Calculated properties

transition-state theory on PBEsol with r2SCAN+rVV10's prefactor run on Si adatom on Ru(0001) (remark: the same calculation in r2SCAN+rVV10 missed its lab check on barriers) finished: hopping rate per path in the easiest direction at 25 °C = 9.3e+06 s⁻¹, hopping rate per path in the easiest direction at 100 °C = 1.4e+08 s⁻¹, hopping rate per path in the easiest direction at 250 °C = 2.8e+09 s⁻¹, hopping rate per path in the easiest direction at 400 °C = 1.5e+10 s⁻¹
HSE06 run on a-In-Ga-Zn-O (In:Ga:Zn = 3:1:1) containing an H_i defect, structure 3, 168 atoms per cell (remark: a learned potential made the glass; not checked against measurements; the RPA puts such levels lower in energy) finished: (+1/-1) transition level below the conduction band minimum (most stable site for each charge state, hydride only for charge -1) = -1.28 eV, energy of the conduction band minimum relative to the (+1/-1) transition level, between each charge state's most favourable site = -0.75 eV
ωB97M-V//ωB97X-D3(BJ) run on gaseous WH2Cl3⁻, triplet, anion of: trichlorodihydridotungsten (remark: the singlet is spin-contaminated, so the true gap is probably about twice this) finished: triplet-to-singlet electronic energy change = 0.31 eV
r2SCAN run on a-InGaZnO (In:Ga:Zn = 1:1:2), In atom (bonded to 6 O; 3.77 Å from the defect) at interstitial H (charge +1; as a hydroxyl; nearest metals Ga at 2.3 Å, Zn at 2.4 Å, Ga at 2.7 Å, Zn at 2.9 Å and Ga at 3.6 Å) (remark: not checked against measurements; a learned potential made the glass; without the cell's charged background, about 0.2 eV higher per unit of positive charge; with the core hole its sign may differ) finished: initial-state In 1s core-level shift (CLS) from the mean In binding energy in the defect-free film = 0.28 eV, defect-induced initial-state shift in the In 1s binding energy of the same atom = 0.08 eV
r2SCAN-D4/SMD//B3LYP-D4 run on the aqueous cleavage of the Si-N bond of Si(NH2)3-NHSiH3 (a cluster model of silicon nitride) by HF, 3 further explicit waters, etchant at 1 mol/L, associative path (remark: this method missed its lab check) finished: ΔG of the product complex vs. separated reactants (25 °C) = -84.5 kJ mol⁻¹
LDA run on anatase (TiO2)_16 containing 1 substitutional Ce at Ti positions, stress-free, space group C2, the ideal anatase cell's axes a ≤ b, single domain at 0 K and fixed strain (remark: the same calculation in r2SCAN+rVV10 missed its lab check; a very soft mode makes the permittivity uncertain along one axis) finished: avg. static dielectric constant κ = 73.6, εa(0) = 96.2, total (electronic + ionic) dielectric constant along b = 96.2, static dielectric tensor component εcc = 28.5
r2SCAN+rVV10 run on wurtzite Al0.67Sc0.33N with substitutional Zn on 12.5% of cations, charge-compensated by N vacancies on 4.17% of the N sublattice, fully relaxed, single Al26Sc16Zn6N46 SQS finished: average Bader charge of Al = 2.49 e, average Bader charge of Sc = 1.88 e, average Bader charge of Zn = 1.00 e, average Bader charge of N = -2.19 e
B3LYP-D4/C-PCM run on third intermediate in the aqueous cleavage of the Si-N bond of Si(OSiH3)(NH2)2-NHSiH3 (a cluster model of silicon oxynitride) by HF2⁻, 3 further explicit waters, etchant at 1 mol/L, associative path; at this point: adduct finished: length of the Si–N bond to the leaving group = 2.022 Å, Si-F bond length (entering group) = 1.718 Å, angle between the newly formed bond and the leaving-group bond = 178 degrees
LDA run on an antiparallel bilayer of HfSe2 on ZrSe2 in AbC AcB stacking, sites lettered from the bottom, anions in capitals, strained to a common lattice (remark: not checked against measurements) finished: vertical distance between the nearest atomic planes of adjacent layers = 2.942 Å, potential step (top vacuum minus bottom vacuum) = 158.7 mV, interlayer shear frequency ωS in the rigid-layer model = 13.1 cm^-1, rigid-layer compressional mode frequency = 32.1 cm^-1
r2SCAN+rVV10 run on a-SiO2 (4.1 OH/nm²), HfCl4 adsorbed on a full inhibitor layer of trimethoxy(phenyl)silane (bound by SiPh(OMe)3 + H* → SiC8H11O2* + CH4O; 2.1 per nm²), lateral cell area: 1.45 nm² (remark: one patch of a glass that a learned potential made; the slab has a lower form) finished: shortest distance from the molecule's Cl to the surface's H = 2.58 Å, d(Hf_mol···O_inh), shortest = 2.29 Å, shortest distance from the molecule's Hf to the surface's O = 2.25 Å, height of the precursor's Hf relative to the undisturbed layer's topmost non-H atom = -2.7 Å, Bader net charge of the adsorbate = -0.08 e
HSE06 on r2SCAN+rVV10 geometries run on the 180° domain wall on (21-30) in wurtzite AlN, an IDB* with a kink every 2½ cells, whose step moves those kinks, at -4% biaxial strain across the polar axis (remark: not checked against measurements) finished: γDW = 336.8 mJ/m², energy barrier for domain-wall motion by one step, per unit area = 301.4 mJ/m²
PBEsol ΔSCF on r2SCAN+rVV10 geometries run on bare CoSi2(111), ending in a Si-Co-Si trilayer, Si atom (bonded to 2 N and 2 C) of intact adsorbed SiMe2(NMe2)2, coverage 0.91 per nm² (remark: its lab check passed, but had no case like this; the hole is probably overscreened in this small cell) finished: Si 2p3/2 BE (vs. EF, one-point calibration to experiment) = 102.32 eV, Si 2p3/2 binding energy shift relative to the substrate peak = 2.74 eV
ωB97X-D3(BJ) run on gaseous SnH2(NHMe2)⁺, doublet, cation of: (dimethylamine)dihydridotin finished: Hirshfeld partial charge on tin = 0.56 e, stockholder (Hirshfeld) charge on each H atom attached solely to the central Sn = -0.04 e, Hirshfeld charge on the dimethylamine ligand = 0.51 e, spin population (Hirshfeld) of the tin atom = 0.76, Hirshfeld spin population on each terminal H atom bonded to the central Sn = 0.09, Hirshfeld spin population on the dimethylamine ligand = 0.07
PBEsol run on TiO2 with a rutile-type crystal structure, (101) film, -3% epitaxial strain, P21/c structure (remark: not checked against measurements) finished: energy of the strained cell relative to the stress-free cell = 68.4 meV per formula unit, average biaxial stress (+ tensile, − compressive) = -12.3 GPa
optB88-vdW//rev-vdW-DF2 run on dissociation of adsorbed PF into adsorbed F and P on Si-terminated tetragonal MoSi2(112) (remark: not checked against measurements; the surface itself rearranges) finished: reaction energy for separately adsorbed reactants and products = -1.84 eV
RPBE on r2SCAN+rVV10 geometries run on (001)-oriented polar orthorhombic HfO2 (space group Pca2_1) between short-circuited (111)-oriented palladium electrodes, sharp-interface monodomain model, 8 cation planes, fcc Pd strained to the film's in-plane cell, cubic fluorite reference for P (remark: not checked against measurements; the electrode is strained by up to 5.3%; an electrode reconstructed) finished: E⊥ in the film (normal to the film plane, negative if opposing P) = 2.2 MV/cm
r2SCAN-D4//ωB97X-D3(BJ) run on reaction RuBr(CO)4(g) + e⁻ → Ru(CO)4⁺(g) + Br⁻(g) + e⁻ (remark: not checked against measurements) finished: reaction threshold energy from thermochemistry at 0 K = 6.86 eV
HSE06-D3(BJ)//r2SCAN+rVV10 run on OH-terminated α-Al2O3(0001) with a bridging-OH coverage of 15.3 per nm², reaction O-H* + Hf(OMe)4 → O-Hf(OMe)3* + MeOH (first ligand exchange), 1.37 nm² slab cell (remark: r2SCAN+rVV10 missed its lab check on barriers) finished: activation energy with respect to the adsorbed reactant = 0.32 eV, energy of the transition state above the separated reactants = -1.70 eV, reverse reaction barrier relative to the adsorbed product state = 0.64 eV, overall energy barrier including desorption (largest rise from any state to a later one) = 0.64 eV
transition-state theory on RPBE//r2SCAN+rVV10 run on dimerized Si0.5Ge0.5(100)-(2×1) with all dimer atoms singly capped by hydrogen, etch step (*Si)2(*SiH)Ge(OH) + H2O(g) → (*Si)(*SiH)Ge(OH)2 + *SiH (H2O breaking the Ge-Si back bond), site: Ge, initial bonds: O 1.81 Å, Si 2.40 Å, Si 2.42 Å, Si 2.46 Å, bond broken: 2.42 Å, cell area: 1.22 nm² (remark: r2SCAN+rVV10 missed its lab check on barriers; one random arrangement of the alloy) finished: log10 reaction rate (s⁻¹ per free site, from gas, 1 Torr, 25 °C) = -26.2, log10 reaction rate (s⁻¹ per free site, from gas, 1 Torr, 250 °C) = -14.2, log10 reaction rate (s⁻¹ per free site, from gas, 1 Torr, 600 °C) = -7.7
rev-vdW-DF2 run on β-Si3N4(0001) with surface densities of 6.0 nm⁻² for NH2 and 6.0 nm⁻² for NH, band of the C-C stretch of CH bonded to two C and Hf (mixed with the bend of CH bonded to two C and Hf; C-C stretch of CH3 bonded to C; the 3rd highest in wavenumber of 3 such; one mode per cell) at the reacting site after the step N-H* + Hf(MeCp)2Me(OMe) → N-Hf(MeCp)2(OMe)* + CH4, lateral cell size 1.5 nm² (remark: such values missed their lab check in r2SCAN+rVV10; the product may have lower forms) finished: harmonic frequency ω = 1240 cm^-1
r2SCAN run on Ga2O3 (amorphous), O atom (neighbours Ga at 1.85 Å (which has 4 O), Ga at 1.98 Å (5 O), Ga at 2.02 Å (4 O); 2.79 Å from the defect) at an O vacancy holding one H (charge 0; as H on metal; the missing O was bonded to 3 Ga; nearest metals Ga at 1.8 Å, Ga at 2.0 Å, Ga at 2.1 Å, Ga at 3.2 Å and Ga at 3.4 Å) (remark: a learned potential made the glass; this form is never the stable one in HSE06) finished: integrated s spin density within the atom's PAW sphere = 0.011 electrons, α minus β p-electron population in the atom's PAW sphere = 0.135 electrons
r2SCAN on r2SCAN+rVV10 geometries run on clean (010) face of orthorhombic NiSi (Pnma, shortest axis b), C atom (bonded to O and Mo, and to Si and Ni of the surface) of intact adsorbed Mo(CO)6, areal coverage of 0.89 per square nanometer (remark: the thin slab distorts; the surface is metastable, as it has a lower form; at best metastable, as a reacted form is lower; a bond of the surface opens) finished: initial-state Bader charge of C (no core hole) = -0.45 e, QTAIM charge of C in the presence of the core hole, including the hole's charge = -0.89 e, screening electrons gained by the adsorbate with the core hole (Bader count, which overstates charge transfer) = 1.02
HSE06 (relaxed in HSE06) run on vacant O site in amorphous InGaZnO4, structure 1, 168 atoms per cell (remark: a learned potential made the glass; not checked against measurements; the highest saddle's energy is only estimated) finished: effective long-range hopping barrier with the deepest site as energy zero, charge +2 = 1.56 eV
TASK on r2SCAN geometries run on ZnO (P63mc) with Se on 1.39% of the O sites (5.9×10²⁰ cm⁻³), periodic array of neutral dopants, at the undoped r2SCAN lattice, no spin-orbit coupling (remark: not checked against measurements) finished: cell volume times rms matrix element of the dopant potential between conduction states separated by 0.40 Å⁻¹ and lying 0.54 eV from the band edge = 60 eV Å³
r2SCAN run on a-InGaZnO (In:Ga:Zn = 1:2:1), O atom (bonded to 2 In and 1 Ga; 2.99 Å from the defect) at an O vacancy holding one H (charge +1; as H on metal; the missing O was bonded to 2 In and 1 Ga; nearest metals In at 2.0 Å, In at 2.1 Å, Ga at 3.0 Å, In at 3.3 Å and Zn at 3.3 Å) (remark: such values missed their lab check; a learned potential made the glass) finished: ¹⁷O C_Q = 6.23 MHz, asymmetry parameter η of the electric field gradient tensor = 0.59
r2SCAN-D4//ωB97X-D3(BJ) run on RhCl(CO)2 + CO dissociation channel of the isolated RhCl(CO)3 molecule (remark: not checked against measurements) finished: BDE at 0 K = 1.42 eV
PBEsol ΔSCF on r2SCAN+rVV10 geometries run on hydroxylated monoclinic HfO2(-111), with 2.3 terminal OH and 2.3 bridging OH per nm², F atom (bonded to C; one of 6 alike) of intact adsorbed octafluorocyclobutane, coverage 0.76 per nm² (remark: its lab check passed, but had no case like this) finished: binding energy Eb of the fluorine 1s level with respect to the vacuum level of the surface without adsorbates (calibrated to one measured line) = 694.21 eV
ωB97X-D3(BJ) run on gaseous ZrCl4(NHMe2), name: tetrachloro(dimethylamine)zirconium finished: Hirshfeld partial charge on zirconium = 0.56 e, lowest Cl Hirshfeld atomic charge = -0.21 e, highest Hirshfeld charge on any Cl atom = -0.20 e, Hirshfeld charge on the dimethylamine ligand = 0.23 e
ωB97M-V//ωB97X-D3(BJ) run on vapor-phase conversion of Ga(CH3)3 and SiH2Cl2 into Ga(CH3)2Cl and SiH2ClCH3 by exchange of ligands (remark: not checked against measurements) finished: heat of reaction ΔH at 298 K = -64.0 kJ mol⁻¹, Gibbs free energy change for the reaction at 100 °C and 1 bar = -65.9 kJ mol⁻¹, Gibbs free energy change for the reaction at 200 °C and 1 bar = -66.8 kJ mol⁻¹, Gibbs free energy change for the reaction at 300 °C and 1 bar = -67.6 kJ mol⁻¹, Gibbs free energy change for the reaction at 400 °C and 1 bar = -68.6 kJ mol⁻¹
r2SCAN+rVV10 with PBEsol's Born charges and ε∞ run on TiO2 with a rutile-type crystal structure, (100) film clamped to the lattice of SnO2, space group Pnn2, the ideal rutile cell's axes, single domain at 0 K and fixed strain (remark: this method missed its lab check; the cell is polar, so this may be a frozen ferroelectric's response; undoped rutile TiO2 comes out much too soft) finished: avg. static dielectric constant κ = 52.9, out-of-plane ε(0) = 52.1, εa(0) = 52.1, total (electronic + ionic) dielectric constant along b = 75.9, static dielectric tensor component εcc = 30.7
ωB97M-V//ωB97X-D3(BJ) run on gaseous TiCp2Me, name: bis(cyclopentadienyl)(methyl)titanium finished: energy change on structural relaxation of the cation after vertical ionization = -0.09 eV, energy of the optimised anion relative to the vertically formed anion = -0.14 eV
scalar-relativistic r2SCAN run on isolated system of one neutral molybdenum atom and one neutral platinum atom, lowest of the calculated electronic states finished: E_HOMO at R = 0.8 Å = -3.43 eV, E_HOMO at R = 0.9 Å = -3.53 eV, E_HOMO at R = 1 Å = -4.01 eV, E_HOMO at R = 1.1 Å = -4.09 eV, E_HOMO at R = 1.2 Å = -4.22 eV, E_HOMO at R = 1.3 Å = -3.97 eV